* monoclinic HfO<sub>2</sub> (P2<sub>1</sub>/c, no. 14), Al replacing Hf next to an O vacancy defect, O site type: 3 × Hf at mean 2.08 Å, spin polarization 1 μB at q = +2 and 0 μB at q = +1, metastable minimum used for q = +1: r²SCAN (remark: one charge would lose its carrier to a band) total mass-weighted distortion ΔQ (+2/+1) 4.27 amu^½ Å, largest shift in atomic position between the relaxed +2 and +1 charge states 0.40 Å
* polar orthorhombic (Pca21) ZrO2 with La on 6.25% of the cation sites and compensating vacancies on 1.56% of the O sites, (111) film at +2% biaxial strain, one quasi-random Zr30La2O63 cell, uniform polarization reversal through the tetragonal structure: r²SCAN+rVV10 (remark: the tetragonal structure is distorted) V‡ per cation site 35.25 Å^3, calculated band gap (at the transition state) 3.7 eV
* zinc blende AlN with Li on 12.5% of the cation sites and V on 12.5% of the cation sites, stress-free, one quasi-random Al36Li6V6N48 cell: r²SCAN+rVV10 (remark: not checked against measurements; a structure wasn't relaxed in its final electronic state; a structure has almost no gap, so the k-mesh may be too coarse; sensitive to the k-mesh or electronic state) total energy relative to the wurtzite structure -23.3 meV per formula unit
* GaN(0001) with three F for every four top Ga atoms, ligand transfer F* + SiCl2(CH3)2 → Cl* + SiFCl(CH3)2, which hands Cl to a top Ga atom (originally bonded to 3 N and 3 F), 1.40 nm² supercell: r²SCAN+rVV10 (remark: this method missed its lab check on barriers; a higher saddle may lie on the way; other bonds change too; the polar slab has an unscreened field) activation barrier relative to the adsorbed state 0.44 eV, apparent activation barrier relative to the separated reactants -0.98 eV, activation energy of the reverse reaction, measured from the adsorbed products 1.17 eV, E<sub>a</sub>,overall (largest rise from any state to a later one, incl. desorption) 1.33 eV